Simulation summary

[binary-encounter-Bethe (BEB) theory on G0W0 levels//ωB97X-D3(BJ)] gaseous Hf(NMe2)4, name: tetrakis(dimethylamido)hafnium (TDMAH) (remark: not checked against measurements): total electron-impact ionization cross section Q_ion(8 eV) = 0.0735 Å², total electron-impact ionization cross section Q_ion(10 eV) = 1.50 Å², total electron-impact ionization cross section Q_ion(12 eV) = 3.33 Å², total electron-impact ionization cross section Q_ion(15 eV) = 7.26 Å², total electron-impact ionization cross section Q_ion(20 eV) = 16.3 Å², total electron-impact ionization cross section Q_ion(30 eV) = 28.9 Å²
[RPBE//r2SCAN+rVV10] clean amorphous Al₂O₃ surface after O-to-S exchange at 9.9 sites per nm², reaction O(surface) + H2S(g) → S(surface) + H2O(g), 1.11 nm² surface cell (remark: not checked against measurements; a rebuilt layer, which a real surface needn't reach; one patch of a glass that a learned potential made; the slab may be too thin): mean reaction energy between zero coverage and this coverage = 0.58 eV, ΔEr averaged over the coverage interval starting at 7.2 nm⁻² and ending at this coverage = 0.60 eV
[optB88-vdW//rev-vdW-DF2] the reaction SiH4* → SiH3* + H* on Si-terminated NiSi2(111) precovered with 7.8 Cl per nm², 1.15 nm² cell (remark: the same calculation in rev-vdW-DF2 missed its lab check on clean surfaces' barriers; the surface itself rearranges; the layer rearranges into a higher form than its reference, and a lower one may exist): activation barrier relative to the adsorbed reactant = 1.87 eV, reverse reaction barrier with respect to separately adsorbed products = 0.77 eV, ETS relative to the gas-phase reactant = 1.67 eV, transition-state destabilization relative to the clean surface, both energies referenced to the gas (positive = less stable) = 1.04 eV
[r2SCAN on r2SCAN+rVV10 geometries] glassy GeS₂, one Cl2 molecule, at the minimum-energy site of one simulation cell, centre 2.84 Å from the closest atom of the guest-free glass, closest contact Cl···S = 2.61 Å (remark: not checked against measurements; a learned potential made the glass; for the intact gas, which may also react with the glass): binding energy of the dissolved species in the host (free gas as zero, negative if bound) = -0.03 eV
[HSE06 ΔSCF on r2SCAN+rVV10 geometries] hydroxylated monoclinic HfO2(-111), with 2.3 terminal OH, 2.3 bridging OH and 2.3 H2O per nm², Hf atom (in C12H33HfN4; bonded to 4 N, and to 2 O of the surface) of reacted Hf(NEtMe)4 (turned into C12H33HfN4 (with H from the slab, on Hf and O)), coverage 0.76 per nm² (remark: its lab check passed, but had no case like this; other products may be lower; less sure for a transition metal in a compound): Hf 4f7/2 binding energy shift relative to the substrate peak = -0.06 eV
[r2SCAN+rVV10+SOC] Co_Mo-V_Te defect pair in a free-standing 2H-MoTe₂ monolayer (remark: such values missed their lab check): acceptor ionization energy (0/1-) = 0.58 eV, (0/1-) charge transition level below the CBM = 0.46 eV, (0/-1) charge transition level relative to the vacuum level = -4.37 eV, (1-/2-) charge transition level above the VBM = 1.22 eV, (1-/2-) charge transition level below the CBM = -0.19 eV, (-1/-2) charge transition level relative to the vacuum level = -3.72 eV
[optB88-vdW on rev-vdW-DF2 geometries] bare NiAl(110), ordered monolayer of the alcohol C8H18O (R-OH → RO* + ½ H2, R = octyl), 4.33 molecules per nm², 1 per cell (remark: not checked against measurements; noisy by about 0.05 eV): substrate work function before coating = 4.89 eV
[r2SCAN+rVV10] metal–ferroelectric–metal stack (P4mm PbZr₀.₅Ti₀.₅O₃ (001) film, TiC (001) electrodes, short-circuited), 16 cation planes thick, ending in (Zr,Ti)O2 below and PbO above, ordered alloy, rock-salt TiC strained to fit the film, abrupt single-domain model, polarized toward the top interface, at the interface that the polarization points toward (remark: not checked against measurements; the electrode is strained by up to 7.7%): interfacial separation (outermost film cations to first electrode plane) = 2.46 Å, buckling Δz of the first electrode plane = 0.86 Å, net Bader charge on the half of the electrode adjacent to the interface = 0.41 e/nm², average Bader charge per O atom in the film's outermost O layer = -1.24 e, height of the film's outermost O atom relative to its last cation plane = -0.16 Å
[r2SCAN+rVV10] layered hexagonal (held flat) GaN with Sr on 4.17% of the cation sites and Hf on 4.17% of the cation sites, stress-free, one quasi-random Ga44Sr2Hf2N48 cell: Ga effective coordination number = 3.6, mean bond length at Ga sites = 1.951 Å, Sr effective coordination number = 4.7, mean bond length at Sr sites = 2.351 Å, Hf effective coordination number = 4.6, mean bond length at Hf sites = 2.096 Å
[r2SCAN with semicore states] amorphous In-Ga oxide (In:Ga = 3:1), In atom (bonded to 6 O at 2.10 to 2.42 Å), defect-free, quenched sample 7 (remark: such values missed their lab check, which had only other elements; a learned potential made the glass; the sign means little, as η is near 1): C_Q (e²qQ/h) of ¹¹⁵In = -235 MHz
[r2SCAN with HSE06 band edges] ordered Ga₀.₂₅Al₀.₇₅P [P4̄3m, cubic], Nb substitutional on Al (Nb_Al), atomically ordered alloy, each species in equilibrium with its pure elemental phase (remark: not checked against measurements): E_form (EF at midgap) = 2.08 eV, stable charge state q at midgap EF = 0.00 e
[rev-vdW-DF2] CHOH adsorbed on the (101̄5) surface of ruthenium precovered with 1.2 dmbd per nm², 1.69 nm² cell, dmbd: 2,3-dimethylbutadiene: nearest-neighbour C_ads–Ru_surf distance = 2.04 Å, intra-adsorbate C–H bond length = 1.11 Å, intra-adsorbate C–O bond length = 1.39 Å, intra-adsorbate O–H bond length = 0.99 Å
[r2SCAN meta-GGA] 4H-silicon carbide, C interstitial complexed with a Sc substitutional on Si (Cᵢ–Sc_Si), 4H polytype, charge -1, on the Si site with 4 C at 1.88 to 1.89 Å and the C site with 4 Si at 1.89 Å, atom: Sc with 6 C at 2.10 to 2.72 Å, part of the defect: QTAIM atomic charge of Sc in the ground state = 1.64 e
[PBEsol on HSE06 geometries] cubic Y2O3 [Ia-3], Hf on Y's site next to Hf on Y's site, charge -1, spin 1/2, on the Y site with 6 O at a mean 2.28 Å and the Y site with 6 O at a mean 2.28 Å, about C1 symmetry, nucleus: Y with 6 O at 2.27 to 2.39 Å, with the most spin (remark: hardly checked against measurements for such a metal; the orbital term is left out, and may be large; the isotropic part lacks core polarization): A_iso(⁸⁹Y) = -36.3 MHz, axial component b of the ⁸⁹Y hyperfine tensor (where A∥ = a + 2b) = -3.54 MHz
[ωB97M-V/SMD//B3LYP-D4 with 12 explicit outer waters and a learned potential's vibrations] the aqueous conversion of [Bi(H2PO4)2(H2O)4]⁺ (pentagonal pyramidal, singlet, ligand bound by 2 phosphoryl O, protonated at phosphoryl O ×4) to [Bi(H2PO4)2(H2O)5]⁺ (capped octahedral, singlet, ligand bound by 2 phosphoryl O, protonated at phosphoryl O ×4), balanced by liquid water; ligand, in any protonation state: phosphate (remark: not checked against measurements; unsure by about 10 kJ/mol): ΔG° at 25 °C = 3.0 kJ mol⁻¹
[r2SCAN+rVV10] a-SiO₂ with 4.1 F atoms/nm², etch step (*O)2SiF2 + H2O(g) → (*O)SiF2(OH) + *OH (H2O breaking the Si-O back bond; once the site has reacted with 1 HF), at the Si atom initially bonded to two F (1.56, 1.57 Å) and two O (1.60, 1.60 Å), 1.60 Å bond cleaved, 1.45 nm² surface cell (remark: one patch of a glass that a learned potential made; one site of one small amorphous model; the surface is metastable, as it has a lower form): ΔE_ZPE, adsorbed reactant to TS = -0.09 eV, ΔE_ZPE of the transition state vs. separated reactants = 0.00 eV, ZPE correction to the reactant adsorption energy = 0.09 eV, ΔZPE_rxn (separated reactants → product) = 0.09 eV
[ωB97M-V/SMD//B3LYP-D4] aqueous cleavage of the Zn-O bond of Zn(OH)(H2O)2-OZn(OH)(H2O)2 (a cluster model of an oxide of In, Ga, Zn or Sn, such as IGZO or ITO) by NH2OH (by its O), 3 additional explicit water molecules, 1 M etchant, pathway in which the metal first binds the incoming group (remark: this method missed its lab check; the metal has fewer neighbors than in many solids, so may react far more easily than its film; the metal may hold too few waters; ωB97M-V's barriers on metals are below measured ones; forms with a further bridge, which can be much lower, were left out): largest free energy barrier at 25 °C measured from the reactants or any preceding on- or off-pathway minimum = 36.2 kJ mol⁻¹, log10 of the pseudo-first-order Eyring rate constant per bond in s⁻¹ at 25 °C and 1 mol/L etchant = 6.5
[r2SCAN ΔSCF] amorphous indium gallium zinc oxide with an atomic ratio of In:Ga:Zn = 2:1:1, Ga atom (neighbours O at 1.80, 1.83, 1.86 and 1.87 Å; nearest metal Zn at 3.13 Å; 2.27 Å from the defect) at interstitial H (charge +1; as a hydroxyl; nearest metals Ga at 2.3 Å, In at 2.6 Å, In at 2.8 Å, Ga at 3.1 Å and In at 3.2 Å) (remark: not checked against measurements; a learned potential made the glass; includes a lasting rearrangement of the glass; without the cell's charged background, about 0.2 eV higher per unit of positive charge): Ga 2p core-level shift (CLS) from the mean Ga binding energy in the pristine film = -0.05 eV
[LAK on r2SCAN geometries] amorphous In-Ga-Zn oxide (In:Ga:Zn = 1:3:6), O atom (bonded to 1 In, 2 Ga and 1 Zn; 2.99 Å from the defect) at an O vacancy holding two H (charge 0; as two H on metals; the missing O was bonded to 3 In and 1 Zn; nearest metals Zn at 2.3 Å, In at 2.3 Å, In at 2.4 Å, In at 2.5 Å and In at 3.0 Å) (remark: such values missed their lab check; a learned potential made the glass): ¹⁷O quadrupolar coupling constant C_Q = -1.95 MHz
[r2SCAN+rVV10] Mg/Ge co-doped zinc-blende GaN (12.5% Mg and 12.5% Ge, as fractions of cation sites), zero pressure, one Ga₃₆Mg₆Ge₆N₄₈ SQS: average Bader charge of Ga = 1.65 e, average Bader charge of Ge = 2.05 e, average Bader charge of Mg = 1.69 e, average Bader charge of N = -1.70 e
[r2SCAN-D4//ωB97X-D3(BJ)] the gas-phase protolysis Ti(N(CH3)2)2Cl2 + N2H4 → Ti(N(CH3)2)2(NH2NH)Cl + HCl (remark: the same calculation in ωB97M-V missed its lab check on transition metals' reaction enthalpies): ΔHr(T = 298 K) = 58.2 kJ mol⁻¹
[HSE06 hybrid DFT] a Ga vacancy near the interface of Al2O3 on Ga-terminated GaAs(001), 0.8 Å into the GaAs from interface 1, the upper cation-terminated (001) face of GaAs against Al2O3, at a site bonded to 2 As + 2 O (remark: one site in one model; includes a wider rearrangement of the stack; not converged with the cell's size; this method missed its lab check): Et − Ev (+1/-1), GaAs = 0.24 eV, depth of the (+1/-1) level below the GaAs conduction band minimum = 1.01 eV, ε(+1/-1) − E_VBM, a-Al₂O₃ = 3.00 eV, (+1/-1) charge transition level below the CBM of amorphous Al₂O₃ = 2.44 eV
[LAK on r2SCAN geometries] a-In-Zn-O (cation ratio In:Zn = 2:1), O atom (bonded to 2 In and 2 Zn at 2.03 to 2.24 Å), defect-free, melt-quenched sample 8 (remark: such values missed their lab check; a learned potential made the glass; the sign means little, as η is near 1): ¹⁷O quadrupolar coupling constant C_Q = 4.02 MHz
[r2SCAN meta-GGA] gallium(III) nitride (GaN), Si substitutional on Ga complexed with a Cd substitutional on Ga (Si_Ga–Cd_Ga), charge 0, C1 symmetry, local vibrational mode: the 9th highest of 10 found about its light atoms, in a phonon gap (remark: its lab check passed, but had no case like this; the defect has a further local mode, which wasn't calculated): vibrational frequency in the harmonic approximation = 398 cm-1, harmonic frequency with the defect's ²⁸Si replaced by ³⁰Si = 392 cm-1
[rev-vdW-DF2] pristine Ir(111), ordered monolayer of the phosphonic acid C6H6F9O3P (R-PO(OH)2 → RPO3H* + ½ H2, R = 1H,1H,2H,2H-perfluorohexyl), molecular coverage 2.62 nm⁻², 1 per periodic cell (remark: not checked against measurements): substrate work function before coating = 5.79 eV
[RPBE on rescaled r2SCAN geometries] tantalum disilicide (TaSi₂) [P6₂22, hexagonal], interstitial N atom (Nᵢ), energetically preferred site, N with 2 Si and 1 Ta neighbors, referenced to N₂ gas (remark: not checked against measurements): heat of solution without zero-point correction = 2.15 eV, solution energy with zero-point vibrational energy (ZPVE) evaluated at the r2SCAN level = 2.19 eV
[DFT-LDA] a bilayer of PtSSe (Se-Pt-S from the bottom) on SnS2 midway between AbC AbC and AbC BcA stacking, sites lettered from the bottom, anions in capitals, strained to a common lattice (remark: not checked against measurements): total energy relative to the AbC AbC-stacked bilayer = 22.92 meV per unit cell, vertical distance between the nearest atomic planes of adjacent layers = 2.933 Å, potential step ΔV (upper minus lower vacuum) = -684.6 mV
[LAK ΔSCF on r2SCAN geometries] amorphous indium gallium zinc oxide with an atomic ratio of In:Ga:Zn = 4:1:1, In atom (with a share of the trapped electrons; neighbours O at 2.07, 2.22, 2.26 and 2.28 Å; nearest metal In at 2.83 Å; 1.9 Å from the defect) at an O vacancy holding one H (charge -1; as H on metal; the missing O was bonded to 3 In and 1 Zn; nearest metals In at 1.9 Å, Zn at 2.2 Å, In at 2.3 Å, In at 2.5 Å and Ga at 3.2 Å) (remark: not checked against measurements; a learned potential made the glass; it may ionize in a larger cell; metals trap two of the electrons, and in HSE06 such forms are almost never as stable as charge +1; without the cell's charged background, about 0.2 eV higher per unit of positive charge): In 3d core-level shift (CLS) from the mean In binding energy in the pristine film = -0.77 eV
[rev-vdW-DF2] the reaction Al(N(CH3)2)3* → Al(N(CH3)2)2* + N(CH3)2* on Al-terminated θ-CuAl2(001) precovered with 8.2 Cl per nm², 1.83 nm² cell (remark: this method missed its lab check on clean surfaces' barriers; the surface itself rearranges; the layer rearranges into a higher form than its reference, and a lower one may exist; getting through the layer probably has a higher barrier; only an estimate, as no saddle converged; it binds differently on the clean surface): transition-state destabilization relative to the clean surface, both energies referenced to the gas (positive = less stable) = 2.31 eV
[r2SCAN meta-GGA] cadmium selenide (CdSe) [F4̄3m, cubic], (110) face, slab thickness 19.5 Å, 1×1 surface unit cell, geometry optimized, interplanar distance at the cut 2.17 Å, mixed Cd/Se termination on both faces, Cd at depth 2.23 Å from the uppermost atom: outward displacement from the ideal bulk position = 0.12 Å, lateral atomic relaxation from the bulk-truncated position = 0.00 Å, q_Bader = 0.78 e, d_min(Cd-Se) = 2.631 Å
[ωB97M-V/C-PCM//B3LYP-D4] breaking of the silicon-silicon bond in Si(SiH₃)F₂-SiH₃ (a molecular model of silicon) by the F⁻ ion in water, 1 M etchant, 6 more waters treated explicitly, associative channel (remark: this method missed its lab check): Gibbs free energy of association of the separated reactants into the reactant complex at 25 °C = 13.1 kJ mol⁻¹, Gibbs energy of the first transition state relative to the separated reactants (Si-F forms and Si-O forms, 25 °C) = 52.1 kJ/mol, ΔG of the first intermediate (adduct) vs. separated reactants at 25 °C = 5.6 kJ mol⁻¹, free energy of the second transition state (Si–Si bond breaking) with respect to the isolated reactants at 25 °C = 48.6 kJ mol⁻¹, ΔG of the second intermediate vs. separated reactants (bond broken, new group bound to the center, 25 °C) = 33.7 kJ mol⁻¹, G_rel of the 3rd TS (H transfer, T = 25 °C, zero at separated reactants) = 28.4 kJ mol⁻¹
[r2SCAN on r2SCAN+rVV10 geometries] GaAs(110) (clean surface), Cl atom (bonded to Ga of the surface) of reacted Si2Cl6 (split into Cl5Si2 (on As) and Cl (on Ga)), areal coverage of 0.74 per square nanometer (remark: other products may be lower): atoms-in-molecules (AIM) charge on Cl in the ground state = -0.62 e, q_Bader(Cl) with the core hole (hole charge included) = 0.05 e, adsorbate's uptake of Bader electrons in response to core ionisation (overstates the charge transfer) = 0.24